{"compound": "amorphous InGaZnO4 with 6.9 OH per nm²", "system": "band of the rock of CH3 bonded to Si (the highest in wavenumber of 3 such; 2 modes per cell) at the reacting site before the step O-H* + O-SiMe2(NMe2)* → (O)2SiMe2* + HNMe2 (earlier: SiMe2(NMe2)2 binds at O-H and loses NMe2 as HNMe2), 1.2 nm² cell", "method": "rev-vdW-DF2", "remark": "such values missed their lab check in r2SCAN+rVV10; one small patch, and a learned potential made the glass", "mean harmonic wavenumber weighted by IR intensity [cm^-1]": 829}
{"compound": "a-SiO2 surface at a coverage of 4.1 OH/nm²", "system": "band of the bend of OH bonded to Si (the lower in wavenumber of 2 such; 2 modes per cell) at the reacting site after the step O-H* + SiMe3(NEt2) → O-SiMe2(NEt2)* + CH4, A_cell = 1.5 nm²", "method": "rev-vdW-DF2", "remark": "such values missed their lab check in r2SCAN+rVV10; one small patch, and a learned potential made the glass; the product may have lower forms", "mean harmonic wavenumber weighted by IR intensity [cm^-1]": 1065}
{"compound": "germanium (Ge)", "system": "lithium interstitial complexed with aluminum on a lattice site, at the measured lattice, charge 0, C3v symmetry, local vibrational mode: the 4th highest of 4, shared by the defect's Al and Li", "method": "r2SCAN", "harmonic vibrational frequency [cm^-1]": 334, "ω_harm (⁶Li substituted for ⁷Li at the defect Li) [cm^-1]": 349}
{"compound": "p(2×2)-O on Ru(0001) at a quarter monolayer in hcp hollows", "system": "band of the skeletal bend at CH bonded to two C and Ru (mixed with the antisymmetric Ru-C stretch of CH bonded to two C and Ru; 4 modes per cell) at the reacting site after the step RuCp2 → Ru(C5H5)* + C5H5*, A_cell = 1.0 nm²", "method": "rev-vdW-DF2", "remark": "such values missed their lab check in r2SCAN+rVV10; another conformer than in r2SCAN+rVV10; the product may have lower forms", "mean harmonic wavenumber weighted by IR intensity [cm^-1]": 579}
{"compound": "(0001) surface of β-Si3N4 bearing 6.0 NH2 and 6.0 NH per square nanometer", "system": "band of the antisymmetric N-H stretch of hydrogen-bonded NH2 bonded to Si (one mode per cell) at the reacting site after the step N-H* + Ru(EtCp)(dmpd) → N-Ru(EtCp)* + Hdmpd (dmpd = 2,4-dimethylpentadienyl), A_cell = 1.5 nm²", "method": "r2SCAN+rVV10", "remark": "such values missed their lab check in r2SCAN+rVV10; the product may have lower forms", "harmonic frequency [cm^-1]": 3561, "ω_harm (D in place of H) [cm^-1]": 2620}
{"compound": "cubic Y2O3", "space_group": "Ia-3", "system": "interstitial O, charge 0, C1 symmetry, local vibrational mode: the only one, mainly a stretch of O-O", "method": "HSE06 at r2SCAN's lattice", "remark": "its lab check passed, but had no case like this", "harmonic vibrational frequency [cm^-1]": 1011}
{"compound": "bixbyite indium sesquioxide", "system": "native oxygen interstitial complexed with substitutional molybdenum on the indium site, charge 0, C1 symmetry, local vibrational mode: the 3rd highest of 6, mostly of atoms other than the defect's O", "method": "HSE06 at r2SCAN's lattice", "remark": "its lab check passed, but had no case like this", "harmonic vibrational frequency [cm^-1]": 685}
{"compound": "gallium(III) phosphide (GaP)", "system": "phosphorus on the gallium site, charge 0, C3v symmetry, local vibrational mode: the 3rd highest of 3, mostly of atoms other than the defect's P, in a phonon gap", "method": "RPBE at r2SCAN's lattice", "remark": "its lab check passed, but had no case like this", "vibrational wavenumber in the harmonic approximation using a cell with 64 sites and a single k point [cm^-1]": 298}
{"compound": "(2×1)-reconstructed Si(100) surface with each dimer capped by one OH and one H and all OH on the same side of the row", "system": "gain peak (mostly the N-C stretch of CH3 bonded to N) in the infrared difference spectrum (after less before, reacting groups only, field normal to the surface, 20 cm-1 line width) of the step O-H* + Hf(NEtMe)4 → O-Hf(NEtMe)3* + HNEtMe, A_cell = 1.2 nm²", "method": "r2SCAN+rVV10", "remark": "the product may have lower forms", "harmonic frequency [cm^-1]": 1144}
{"compound": "hydroxylated m-HfO2(-111) surface (OH coverage: 2.3 nm⁻² terminal, 2.3 nm⁻² bridging)", "system": "band of the antisymmetric Hf-O stretch of O bonded to two Hf and Ru (mixed with the antisymmetric Hf-O stretch of O bonded to three Hf and Ru; Ru-C stretch of CH bonded to two C and Ru; one mode per cell) at the reacting site after the step O-H* + RuCp2 → O-Ru(C5H5)* + CpH, A_cell = 1.3 nm²", "method": "r2SCAN+rVV10", "remark": "such values missed their lab check in r2SCAN+rVV10; the product may have lower forms; less sure, as it couples to atoms that were held", "harmonic frequency [cm^-1]": 432, "ω_harm (D in place of H) [cm^-1]": 422}
{"compound": "wurtzite GaN", "space_group": "P63mc", "system": "As on N's site next to P on N's site, charge +1, C1 symmetry, local vibrational mode: the highest of 3, in a phonon gap", "method": "RPBE at r2SCAN's lattice", "remark": "its lab check passed, but had no case like this", "harmonic vibrational frequency [cm^-1]": 472}
{"compound": "alpha-aluminium oxide", "system": "substitutional gallium on the aluminum site complexed with substitutional carbon on the oxygen site, charge 0, C1 symmetry, local vibrational mode: the only one", "method": "HSE06 at r2SCAN's lattice", "remark": "its lab check passed, but had no case like this; may lie within the host's longitudinal optical band", "harmonic vibrational frequency [cm^-1]": 907}
{"compound": "zinc blende carborundum", "system": "substitutional phosphorus on the silicon site complexed with carbon on the silicon site, 3C polytype, charge +1, Cs symmetry, local vibrational mode: the 5th highest of 6, mostly of atoms other than the defect's C and P, in a phonon gap", "method": "r2SCAN", "remark": "its lab check passed, but had no case like this", "harmonic vibrational frequency [cm^-1]": 699, "vibrational frequency in the harmonic approximation with the defect's C labelled as ¹³C rather than ¹²C [cm^-1]": 697, "harmonic LVM frequency ω with ¹³C instead of ¹²C at one neighbour 1.67 Å from the defect C atom [cm^-1]": 690}
{"compound": "Mo(110) (clean)", "system": "band of the rock of CH3 bonded to N (the highest in wavenumber of 4 such; one mode per cell) at the reacting site before the step NMe2* → MeN=CH2* + H* (earlier: NMe2 is adsorbed alone), A_cell = 1.1 nm²", "method": "PBEsol", "remark": "such values missed their lab check in r2SCAN+rVV10", "harmonic frequency [cm^-1]": 1147}
{"compound": "C", "space_group": "Fd-3m", "system": "interstitial C, charge +1, D2 but nearly D2d symmetry, local vibrational mode: the highest of 2, mainly a stretch of C-C", "method": "r2SCAN", "harmonic vibrational frequency [cm^-1]": 1904, "vibrational frequency in the harmonic approximation with the defect's C labelled as ¹³C rather than ¹²C [cm^-1]": 1868, "harmonic LVM frequency ω with ¹³C instead of ¹²C at one neighbour 1.28 Å from the defect C atom [cm^-1]": 1868}
{"compound": "rutile GeO2", "space_group": "P42/mnm", "system": "As on Ge's site next to interstitial H, charge 0, C1 symmetry, local vibrational mode: the highest of 2, mainly a stretch of O-H", "method": "RPBE at r2SCAN's lattice", "harmonic vibrational frequency [cm^-1]": 3261}